Computed values

Q: What does r²SCAN+rVV10 give for CsRbSnSiTe₄ (P2₁/c, No. 14) (temperature: 300)?
A: The phonon thermal conductivity κph in the direction where it is highest, from the Boltzmann equation with r2SCAN at room temperature is 0.21 W m-1 K-1, the average LTC at room temperature excluding isotope scattering, from r2SCAN Boltzmann transport calculations is 0.19 W m-1 K-1, the four-phonon contribution to the total scattering rate of heat-carrying phonons at room temperature (BTE, r2SCAN) is 18.3 %, the mean free path above which phonons carry half of the heat at room temperature (Boltzmann transport, r²SCAN) is 4.4 nm, the a-axis lattice thermal conductivity at room temperature (r2SCAN, phonon BTE) is 0.21 W m-1 K-1 and the κph(300 K) parallel to b from the Peierls–Boltzmann equation at the r²SCAN level is 0.17 W m-1 K-1.